Simulation summary

Formula; Space group; Method; Result
Heusler Ni2NbGa; Fm-3m; GGA-PBE; volume 13.4 Å^3/atom
AlU3O6(OH)6; R-3; r2SCAN+U; "ρ 5.97 g/cm³; E_hull (compound itself excluded from the hull) 40 meV atom⁻¹"